Computed values

## amorphous Al₂O₃ with 7.2 OH groups/nm², surface Al atom (bonded to 5 O; 3.2 Å below the surface's top heavy atom; one of 3 alike)
r2SCAN on r2SCAN+rVV10 geometries results
remark: one small patch, and a learned potential made the glass; the surface is metastable, as it has a lower form
Bader charge on Al in the ground state: 2.49 e
Al Bader charge (core-hole state, incl. hole charge): 2.94 e
highest minus lowest initial-state Al 2p3/2 core-level shift (CLS) among like atoms: 0.17 eV